Simulation summary

Meep, on r2SCAN with the gap of HSE06 run on Pb4Cu2Se5 (C2/m) finished: wire-grid polarizer extinction ratio at 365 nm = 46.7 dB, 365 nm transmittance as a wire-grid polarizer = 60 %
Meep, on r2SCAN+U with the gap of HSE06 run on Ni5Pd3O12 (R3) finished: wire-grid polarizer extinction ratio at 365 nm = 28.5 dB, 365 nm transmittance as a wire-grid polarizer = 64 %
Meep, on r2SCAN+rVV10 run on Rh2Te5 (P-1), gap: HSE06, wavelength: 365, period: 100, width: 30, height: 150 finished: wire-grid polarizer extinction ratio at 365 nm = 37.5 dB, 365 nm transmittance as a wire-grid polarizer = 65 %
Meep, on r2SCAN with the gap of HSE06 run on Sc2MgIr2Sb2 (P-4m2) finished: wire-grid polarizer extinction ratio at 365 nm = 43.1 dB, 365 nm transmittance as a wire-grid polarizer = 61 %
Meep, on r2SCAN with the gap of HSE06 run on Hf3CoRh2Bi3 (Imm2) finished: wire-grid polarizer extinction ratio at 365 nm = 54.9 dB, 365 nm transmittance as a wire-grid polarizer = 57 %
Meep, on r2SCAN with the gap of HSE06 run on TlPb2LaSnSe5 (R3m) finished: wire-grid polarizer extinction ratio at 365 nm = 50.8 dB, 365 nm transmittance as a wire-grid polarizer = 59 %
Meep, on r2SCAN run on Ta2OsIr3Zn2 (P42/nnm) finished: wire-grid polarizer extinction ratio at 365 nm = 45.2 dB, 365 nm transmittance as a wire-grid polarizer = 61 %
Meep, on r2SCAN with the gap of HSE06 run on DyBiSbAsSe6 (P2_1/m) (remark: a lower bound) finished: wire-grid polarizer extinction ratio at 365 nm = 67.6 dB
Meep, on PBEsol run on ScRhSi (Pnma), gap: HSE06, wavelength: 365, period: 100, width: 30, height: 150 finished: wire-grid polarizer extinction ratio at 365 nm = 27.4 dB, 365 nm transmittance as a wire-grid polarizer = 65 %
Meep, on PBEsol run on tungsten aluminium boride MAB phase, gap: HSE06, wavelength: 365, period: 100, width: 30, height: 150 finished: wire-grid polarizer extinction ratio at 365 nm = 56.4 dB, 365 nm transmittance as a wire-grid polarizer = 58 %
Meep, on r2SCAN run on RuGaAl (I4mm) finished: wire-grid polarizer extinction ratio at 365 nm = 50.9 dB, 365 nm transmittance as a wire-grid polarizer = 60 %
Meep, on r2SCAN+rVV10 run on Li2MgCdBi2 (P-4m2), gap: own, wavelength: 365, period: 100, width: 30, height: 150 finished: wire-grid polarizer extinction ratio at 365 nm = 59.9 dB, 365 nm transmittance as a wire-grid polarizer = 57 %
Meep, on r2SCAN with the gap of HSE06 run on Sc3TiRh4AsTe3 (P-42m) finished: wire-grid polarizer extinction ratio at 365 nm = 50.6 dB, 365 nm transmittance as a wire-grid polarizer = 60 %
Meep, on r2SCAN with the gap of HSE06 run on Ag3Sn2Ge3P6 (I-43m) finished: wire-grid polarizer extinction ratio at 365 nm = 51.2 dB, 365 nm transmittance as a wire-grid polarizer = 60 %
Meep, on r2SCAN with the gap of G0W0 from r2SCAN run on Ca5Al2Sb6 (Pbam), gap: G0W0, wavelength: 365, period: 100, width: 30, height: 150 finished: wire-grid polarizer extinction ratio at 365 nm = 43.1 dB, 365 nm transmittance as a wire-grid polarizer = 57 %
Meep, on r2SCAN run on Sc3HfTc2Al2 (Pn-3m) finished: wire-grid polarizer extinction ratio at 365 nm = 40.7 dB, 365 nm transmittance as a wire-grid polarizer = 64 %